Task: estimate the GGA-PBEsol result for a $\mathrm{Si_{Co}}$ center in B20 cobalt monosilicide (remark: not checked against measurements).
Answer: lowest principal value of the elastic dipole (positive if it expands the crystal) 7.7 eV, middle principal value of the elastic dipole (positive if it expands the crystal) 7.7 eV and highest principal value of the elastic dipole (positive if it expands the crystal) 10.4 eV

Task: estimate the DD-r2SCAN result for C on N's site next to a vacancy of Al in wurtzite AlN (space group P63mc) (in its lowest form at each charge) (remark: not checked against measurements).
Answer: lowest principal value of the elastic dipole (positive if it expands the crystal) (charge -2, Fermi level at the valence band top) -12.5 eV, middle principal value of the elastic dipole (positive if it expands the crystal) (charge -2, Fermi level at the valence band top) 21.9 eV and highest principal value of the elastic dipole (positive if it expands the crystal) (charge -2, Fermi level at the valence band top) 21.9 eV

Task: estimate the r2SCAN meta-GGA result for the ($\mathrm{v_{Rh}}$–$\mathrm{Ti_{Rh}}$) defect complex in rhodium (space group Fm$\bar{3}$m, cubic) (in the most stable geometry along its diffusion pathway) (remark: a rival form or path lies close; the same calculation in PBEsol missed its lab check).
Answer: lowest principal value of the elastic dipole (positive if it expands the crystal) -7.7 eV, middle principal value of the elastic dipole (positive if it expands the crystal) -6.1 eV and highest principal value of the elastic dipole (positive if it expands the crystal) -6.1 eV

Task: estimate the r2SCAN meta-GGA result for interstitial Mg in HfO2 (space group Pca21) (in the lowest form on its migration path) (remark: not checked against measurements).
Answer: lowest principal value of the elastic dipole (positive if it expands the crystal) (charge +2, Fermi level at the valence band top) 13.4 eV, middle principal value of the elastic dipole (positive if it expands the crystal) (charge +2, Fermi level at the valence band top) 17.0 eV and highest principal value of the elastic dipole (positive if it expands the crystal) (charge +2, Fermi level at the valence band top) 33.5 eV

Task: estimate the HSE06 hybrid DFT result for the ($\mathrm{v_{Si}}$–$\mathrm{O_{N}}$) defect complex in sinoite (disilicon dinitride oxide) (most favourable atomic arrangement for each defect charge) (remark: not checked against measurements).
Answer: lowest principal value of the elastic dipole (positive if it expands the crystal) (charge -1, Fermi level at the valence band top) -28.9 eV, middle principal value of the elastic dipole (positive if it expands the crystal) (charge -1, Fermi level at the valence band top) 0.7 eV and highest principal value of the elastic dipole (positive if it expands the crystal) (charge -1, Fermi level at the valence band top) 3.5 eV

Q: What does DD-r2SCAN give for the ($\mathrm{N_{O}}$–$\mathrm{Al_{Ti}}$) defect complex in anatase (titanium dioxide) (most favourable atomic arrangement for each defect charge) (remark: the pair may not be bound; not checked against measurements)?
A: The lowest principal value of the elastic dipole (positive if it expands the crystal) (charge -2, Fermi level at the valence band top) is -4.0 eV, the middle principal value of the elastic dipole (positive if it expands the crystal) (charge -2, Fermi level at the valence band top) is 1.4 eV and the highest principal value of the elastic dipole (positive if it expands the crystal) (charge -2, Fermi level at the valence band top) is 5.0 eV.

Task: estimate the r2SCAN meta-GGA result for a $\mathrm{Y_{i}}$ center in c-silicon (most favourable atomic arrangement for each defect charge) (remark: the spin is unsure).
Answer: lowest principal value of the elastic dipole (positive if it expands the crystal) (charge +1, Fermi level at the valence band top) 13.5 eV, middle principal value of the elastic dipole (positive if it expands the crystal) (charge +1, Fermi level at the valence band top) 13.5 eV and highest principal value of the elastic dipole (positive if it expands the crystal) (charge +1, Fermi level at the valence band top) 15.9 eV

Task: estimate the r2SCAN meta-GGA result for the ($\mathrm{H_{i}}$–$\mathrm{C_{O}}$) defect complex in baddeleyite (zirconia) (most favourable atomic arrangement for each defect charge) (remark: not checked against measurements).
Answer: lowest principal value of the elastic dipole (positive if it expands the crystal) (charge -1, Fermi level at the valence band top) 5.5 eV, middle principal value of the elastic dipole (positive if it expands the crystal) (charge -1, Fermi level at the valence band top) 9.4 eV and highest principal value of the elastic dipole (positive if it expands the crystal) (charge -1, Fermi level at the valence band top) 12.1 eV

Task: estimate the GGA-PBEsol result for a $\mathrm{Cl_{i}}$ center in β-gallium oxide (space group C2/m, monoclinic) (in the most stable geometry along its diffusion pathway) (remark: a rival form or path lies close; not checked against measurements).
Answer: lowest principal value of the elastic dipole (positive if it expands the crystal) (charge +1, Fermi level at the valence band top) 13.8 eV, middle principal value of the elastic dipole (positive if it expands the crystal) (charge +1, Fermi level at the valence band top) 16.8 eV and highest principal value of the elastic dipole (positive if it expands the crystal) (charge +1, Fermi level at the valence band top) 34.0 eV

Q: What does GGA-PBEsol give for a $\mathrm{Co_{i}}$ center in A-type lanthanum oxide (in the most stable geometry along its diffusion pathway) (remark: a rival form or path lies close; the supercell may bias an open shell's anisotropy; not checked against measurements)?
A: The lowest principal value of the elastic dipole (positive if it expands the crystal) (charge 0) is 13.3 eV, the middle principal value of the elastic dipole (positive if it expands the crystal) (charge 0) is 15.2 eV and the highest principal value of the elastic dipole (positive if it expands the crystal) (charge 0) is 20.3 eV.

Q: What does r2SCAN meta-GGA give for a $\mathrm{Cu_{i}}$ center in theta-alumina (in the most stable geometry along its diffusion pathway) (remark: not checked against measurements)?
A: The lowest principal value of the elastic dipole (positive if it expands the crystal) (charge +1, Fermi level at the valence band top) is 10.4 eV, the middle principal value of the elastic dipole (positive if it expands the crystal) (charge +1, Fermi level at the valence band top) is 12.3 eV and the highest principal value of the elastic dipole (positive if it expands the crystal) (charge +1, Fermi level at the valence band top) is 20.7 eV.

Task: estimate the GGA-PBEsol result for Al on Ti's site in α-Ti (space group P63/mmc) (remark: this method missed its lab check).
Answer: lowest principal value of the elastic dipole (positive if it expands the crystal) -1.7 eV, middle principal value of the elastic dipole (positive if it expands the crystal) -1.7 eV and highest principal value of the elastic dipole (positive if it expands the crystal) -0.8 eV

Task: estimate the r2SCAN meta-GGA result for a vanadium interstitial in low quartz (silica) (in the most stable geometry along its diffusion pathway) (remark: the supercell may bias an open shell's anisotropy; not checked against measurements).
Answer: lowest principal value of the elastic dipole (positive if it expands the crystal) (charge +2, Fermi level at the valence band top) -0.8 eV, middle principal value of the elastic dipole (positive if it expands the crystal) (charge +2, Fermi level at the valence band top) 0.6 eV and highest principal value of the elastic dipole (positive if it expands the crystal) (charge +2, Fermi level at the valence band top) 5.5 eV

Q: What does DD-r2SCAN give for a $\mathrm{In_{Si}}$ center in 4H-silicon carbide (space group P6$_{3}$mc, hexagonal) (most favourable atomic arrangement for each defect charge) (remark: not checked against measurements)?
A: The lowest principal value of the elastic dipole (positive if it expands the crystal) (charge -1, Fermi level at the valence band top) is 14.3 eV, the middle principal value of the elastic dipole (positive if it expands the crystal) (charge -1, Fermi level at the valence band top) is 14.3 eV and the highest principal value of the elastic dipole (positive if it expands the crystal) (charge -1, Fermi level at the valence band top) is 18.4 eV.

Q: What does HSE06 hybrid DFT give for the ($\mathrm{N_{O}}$–$\mathrm{Mg_{Hf}}$) defect complex in HZO (space group Pc, monoclinic) (ordered phase of the alloy, minimum-energy defect configuration at each q) (remark: not checked against measurements)?
A: The lowest principal value of the elastic dipole (positive if it expands the crystal) (charge +3, Fermi level at the valence band top) is 4.2 eV, the middle principal value of the elastic dipole (positive if it expands the crystal) (charge +3, Fermi level at the valence band top) is 7.8 eV and the highest principal value of the elastic dipole (positive if it expands the crystal) (charge +3, Fermi level at the valence band top) is 17.8 eV.

Q: What does r2SCAN meta-GGA give for interstitial O in rutile SnO2 (space group P42/mnm) (in its lowest form at each charge) (remark: not checked against measurements)?
A: The lowest principal value of the elastic dipole (positive if it expands the crystal) (charge 0) is 0.4 eV, the middle principal value of the elastic dipole (positive if it expands the crystal) (charge 0) is 11.3 eV and the highest principal value of the elastic dipole (positive if it expands the crystal) (charge 0) is 13.4 eV.

Q: What does HSE06 hybrid DFT give for the ($\mathrm{C_{Si}}$–$\mathrm{B_{Si}}$) defect complex in β-silicon nitride (most favourable atomic arrangement for each defect charge) (remark: the supercell may bias an open shell's anisotropy; not checked against measurements)?
A: The lowest principal value of the elastic dipole (positive if it expands the crystal) (charge +1, Fermi level at the valence band top) is -33.4 eV, the middle principal value of the elastic dipole (positive if it expands the crystal) (charge +1, Fermi level at the valence band top) is -15.0 eV and the highest principal value of the elastic dipole (positive if it expands the crystal) (charge +1, Fermi level at the valence band top) is -3.5 eV.

Task: estimate the DD-r2SCAN result for the ($\mathrm{v_{As}}$–$\mathrm{v_{Al}}$) defect complex in zinc blende aluminum arsenide (most favourable atomic arrangement for each defect charge) (remark: not checked against measurements).
Answer: lowest principal value of the elastic dipole (positive if it expands the crystal) (charge 0) -3.2 eV, middle principal value of the elastic dipole (positive if it expands the crystal) (charge 0) 1.9 eV and highest principal value of the elastic dipole (positive if it expands the crystal) (charge 0) 1.9 eV

Task: estimate the HSEsol result for the ($\mathrm{H_{i}}$–$\mathrm{Li_{Zn}}$) defect complex in IGZO (space group P2/m, monoclinic) (ordered cation distribution, stable (not metastable) configuration for each charge state) (remark: the supercell may bias an open shell's anisotropy; not checked against measurements).
Answer: lowest principal value of the elastic dipole (positive if it expands the crystal) (charge +1, Fermi level at the valence band top) -1.1 eV, middle principal value of the elastic dipole (positive if it expands the crystal) (charge +1, Fermi level at the valence band top) 1.3 eV and highest principal value of the elastic dipole (positive if it expands the crystal) (charge +1, Fermi level at the valence band top) 6.8 eV

Task: estimate the DD-r2SCAN result for the ($\mathrm{v_{As}}$–$\mathrm{N_{As}}$) defect complex in zinc blende gallium arsenide (in the most stable geometry along its diffusion pathway) (remark: a rival form or path lies close; the same calculation in r2SCAN missed its lab check).
Answer: lowest principal value of the elastic dipole (positive if it expands the crystal) (charge +1, Fermi level at the valence band top) -24.9 eV, middle principal value of the elastic dipole (positive if it expands the crystal) (charge +1, Fermi level at the valence band top) -14.9 eV and highest principal value of the elastic dipole (positive if it expands the crystal) (charge +1, Fermi level at the valence band top) -9.6 eV

Q: What does r2SCAN meta-GGA give for the ($\mathrm{v_{Si}}$–$\mathrm{B_{Si}}$) defect complex in zinc blende SiGe (ordered phase of the alloy, minimum-energy defect configuration at each q) (remark: the spin is unsure; not checked against measurements)?
A: The lowest principal value of the elastic dipole (positive if it expands the crystal) (charge -1, Fermi level at the valence band top) is -14.8 eV, the middle principal value of the elastic dipole (positive if it expands the crystal) (charge -1, Fermi level at the valence band top) is -12.6 eV and the highest principal value of the elastic dipole (positive if it expands the crystal) (charge -1, Fermi level at the valence band top) is -12.1 eV.

Task: estimate the DD-r2SCAN result for a vacancy of Y in cubic Y2O3 (space group Ia-3) (in its lowest form at each charge) (remark: not checked against measurements).
Answer: lowest principal value of the elastic dipole (positive if it expands the crystal) (charge -3, Fermi level at the valence band top) 9.6 eV, middle principal value of the elastic dipole (positive if it expands the crystal) (charge -3, Fermi level at the valence band top) 9.6 eV and highest principal value of the elastic dipole (positive if it expands the crystal) (charge -3, Fermi level at the valence band top) 21.3 eV

Q: What does r2SCAN meta-GGA give for a $\mathrm{Cr_{Mg}}$ center in magnesium oxide (space group Fm$\bar{3}$m, cubic) (most favourable atomic arrangement for each defect charge) (remark: the supercell may bias an open shell's anisotropy; not checked against measurements)?
A: The lowest principal value of the elastic dipole (positive if it expands the crystal) (charge 0) is 0.6 eV, the middle principal value of the elastic dipole (positive if it expands the crystal) (charge 0) is 0.6 eV and the highest principal value of the elastic dipole (positive if it expands the crystal) (charge 0) is 7.9 eV.

Task: estimate the HSE06 hybrid DFT result for Mo on Ge's site in rutile GeO2 (space group P42/mnm) (in its lowest form at each charge) (remark: the supercell may bias an open shell's anisotropy; not checked against measurements).
Answer: lowest principal value of the elastic dipole (positive if it expands the crystal) (charge +1, Fermi level at the valence band top) 6.6 eV, middle principal value of the elastic dipole (positive if it expands the crystal) (charge +1, Fermi level at the valence band top) 6.8 eV and highest principal value of the elastic dipole (positive if it expands the crystal) (charge +1, Fermi level at the valence band top) 13.9 eV

Task: estimate the HSE06 hybrid DFT result for the ($\mathrm{v_{Ga}}$–$\mathrm{Zn_{Ga}}$) defect complex in wurtzite gallium nitride (in the most stable geometry along its diffusion pathway) (remark: the pair may not be bound; a rival form or path lies close; not checked against measurements).
Answer: lowest principal value of the elastic dipole (positive if it expands the crystal) (charge -4, Fermi level at the valence band top) 8.4 eV, middle principal value of the elastic dipole (positive if it expands the crystal) (charge -4, Fermi level at the valence band top) 8.4 eV and highest principal value of the elastic dipole (positive if it expands the crystal) (charge -4, Fermi level at the valence band top) 15.6 eV

Q: What does DD-r2SCAN give for a $\mathrm{Mo_{Zn}}$ center in wurtzite zinc oxide (space group P6$_{3}$mc, hexagonal) (most favourable atomic arrangement for each defect charge) (remark: not checked against measurements)?
A: The lowest principal value of the elastic dipole (positive if it expands the crystal) (charge +3, Fermi level at the valence band top) is 11.8 eV, the middle principal value of the elastic dipole (positive if it expands the crystal) (charge +3, Fermi level at the valence band top) is 19.3 eV and the highest principal value of the elastic dipole (positive if it expands the crystal) (charge +3, Fermi level at the valence band top) is 19.7 eV.

Task: estimate the HSE06 hybrid DFT result for the ($\mathrm{v_{Sc}}$–$\mathrm{B_{Sc}}$) defect complex in cubic scandium oxide (in the most stable geometry along its diffusion pathway) (remark: a rival form or path lies close; not checked against measurements).
Answer: lowest principal value of the elastic dipole (positive if it expands the crystal) (charge -3, Fermi level at the valence band top) 4.4 eV, middle principal value of the elastic dipole (positive if it expands the crystal) (charge -3, Fermi level at the valence band top) 9.1 eV and highest principal value of the elastic dipole (positive if it expands the crystal) (charge -3, Fermi level at the valence band top) 14.9 eV